Computed values

Crystal & Space group & System & Functional & Result & lab value \\
\hline
C2 Hf4 Te1 & R3̄m & - & DFT (r2SCAN) & permittivity at 633 nm (ε1) -2.2; permittivity at 633 nm (ε2) 11 & - \\
K2MnPO3F4 & P21/c & - & r²SCAN+U shifted to the HSE06 gap & refractive index at 589 nm (along b) 1.48; refractive index at 589 nm (at 7° from a) 1.51; refractive index at 589 nm (nearly perpendicular to the ab plane) 1.53 & - \\
Au5 Sc6 Sn1 & Immm & - & DFT (r2SCAN) & interband ε2 (0.5 eV) 64; interband ε2 (0.75 eV) 24; interband ε2 (1 eV) 15; interband ε2 (1.25 eV) 12; interband ε2 (1.5 eV) 11; interband ε2 (2 eV) 10 & - \\
O1 Pt1 Zr6 & P1̄ & - & DFT (r2SCAN) & states at Fermi level with spin-orbit coupling 0.90 per eV per atom; cohesive energy with spin-orbit coupling 6.16 eV/atom & - \\
Ir3 Ti4 W1 & I4/mmm & 193Ir Mössbauer spectrum & DFT (r2SCAN) & mean isomer shift against Ir metal 1.37 mm/s & - \\
Np1 O4 Tl1 & C2/c & - & DFT (r2SCAN) & energy above hull 40 meV/atom; cohesive energy 5.22 eV/atom; density 8.22 g/cm³; formation energy with spin-orbit coupling -2.267 eV/atom & - \\
BaCa2Zn6 & P6/mmm & - & DFT (r2SCAN) & quadrupole coupling size (Ca) 0.541 MHz; highest NQR line (Ca) 0.116 MHz; field gradient Vzz (Zn) 7.03 ×10²¹ V/m²; field gradient's asymmetry (Zn) 0.01; quadrupole coupling size (Zn) 20.7 MHz; highest NQR line (Zn) 6.22 MHz & - \\
C14H18Br2N2S2 & P-1 & - & r²SCAN+rVV10 & mean Bader charge (C) 0.12 e; mean Bader charge (H) 0.00 e; mean Bader charge (N) -1.25 e; mean Bader charge (S) 0.35 e; mean Bader charge (Br) 0.00 e & - \\
Br6 Cs1 Pu1 Sc1 & P312 & - & r²SCAN+U & electrons per atom (filled shells, Br 4p) 5.4; band centre from the valence band top (filled shells, Br 4p) -4.60 eV & - \\
Rh6Zn5Si & Immm & - & DFT (r2SCAN) & interband ε2 (0.5 eV) 31; interband ε2 (0.75 eV) 20; interband ε2 (1 eV) 16; interband ε2 (1.25 eV) 13; interband ε2 (1.5 eV) 13; interband ε2 (2 eV) 15 & - \\
Co1 Ir3 Si4 Zr2 & P4̄m2 & - & DFT (r2SCAN) & reflectance (450 nm) 51 %; reflectance (550 nm) 50 %; reflectance (633 nm) 55 %; reflectance (650 nm) 56 % & - \\
alpha-PbO & P4/nmm & - & r²SCAN+rVV10 shifted to the HSE06 gap & theoretical onset above band gap 1.38 eV; onset of direct absorption at 10 per μm 3.86 eV; direct absorption at 589 nm 0.00 per μm; efficiency of an ideal solar cell 0.5 μm thick by direct absorption 1.3 % & - \\
erniggliite (Tl₂SnAs₂S₆) & - & - & r²SCAN+rVV10 & field gradient Vzz (Tl) -3.06 ×10²¹ V/m²; field gradient's asymmetry (Tl) 0.00; field gradient Vzz (Sn) -1.13 ×10²¹ V/m²; field gradient's asymmetry (Sn) 0.00; field gradient Vzz (As) -19.0 ×10²¹ V/m²; field gradient's asymmetry (As) 0.00 & - \\
Pd3 Sr6 Zn1 & P2₁/m & - & DFT (r2SCAN) & resistivity times mean free path along worst axis 65.4 ×10⁻¹⁶ Ω m² & - \\
Co1 La2 O5 Rb1 & P4/mbm & - & hybrid DFT (HSE06) & theoretical least direct gap 3.16 eV & - \\
Zr2Ru5AlB2 & P4/mbm & - & DFT (r2SCAN) & interband ε2 (0.5 eV) 59; interband ε2 (0.75 eV) 42; interband ε2 (1 eV) 30; interband ε2 (1.25 eV) 21; interband ε2 (1.5 eV) 17; interband ε2 (2 eV) 17 & - \\
Na3 Pu3 Rh1 S8 & R3̄m & - & DFT (r2SCAN) & theoretical whole band gap of the insulating spin 1.56 eV & - \\
In1 P3 Sr3 & Pnma & - & r²SCAN+rVV10 & shear modulus 28.4 GPa; Young's modulus 70.5 GPa; Poisson ratio 0.24; density 4.08 g/cm³; hydrostatic bulk modulus 44.9 GPa; universal anisotropy index 0.25 & density = 4.06 g/cm³ (orthorhombic, X-ray density) \\
Al1 B8 Nb1 Sc2 & P6/mmm & - & DFT (r2SCAN) & electrons per atom (filled shells, B 2p) 2.6; band centre from the Fermi level (filled shells, B 2p) -4.85 eV & - \\
Br6 Cd1 Rb1 Sb1 & P312 & - & r²SCAN+SOC & valence spin splitting 35 meV; conduction spin splitting 370 meV & - \\
Al1 Cu1 Ge1 S4 & I4̄ & - & DFT (r2SCAN) & quadrupole coupling size (Al) 0.303 MHz; highest NQR line (Al) 0.091 MHz; field gradient Vzz (Ge) -0.37 ×10²¹ V/m²; field gradient's asymmetry (Ge) 0.00; quadrupole coupling size (Ge) 1.76 MHz; highest NQR line (Ge) 0.294 MHz & - \\
Cd1 Pd2 Yb2 & P4/mbm & - & DFT (r2SCAN) & mean Bader charge (Yb) 1.38 e; mean Bader charge (Pd) -1.23 e; mean Bader charge (Cd) -0.30 e & - \\
IrTe2S6 & C2/m & - & r²SCAN+rVV10 & volume 22.8 Å³ per atom & - \\
As1 Ca1 Ge1 Ru2 & I4mm & - & DFT (r2SCAN) & nearest neighbours (Ru–As) 2.41 Å; nearest neighbours (Ru–Ge) 2.42 Å; nearest neighbours (Ca–Ge) 3.27 Å & - \\